Simulation summary

We ran SOGGA on the (100) orthorhombic Pd3In2Sb surface [Cmcm] (12.2 Å thin film) and found that its workfunction is 4.29 eV. We ran DFT (PBEsol) on the (010) monoclinic Rb2WF4Cl2 surface [C2/m] (9.2 Å thin film) and found that its workfunction is 2.89 eV. We ran rev-vdW-DF2 on the (001) tetragonal VW surface [P4/nmm] (12.2 Å thin film) and found that its workfunction is 4.39 eV. We ran HSE06 hybrid DFT on the (110) tetragonal MoRh3Al2 surface [P4/mmm] (4.0 Å thin film) and found that its workfunction is 4.65 eV.